First-principles data

- MgZnSSe (11-20) in #156, 8.0 Å film: DFT-PBEsol surface energy per unit area 0.45 J/m2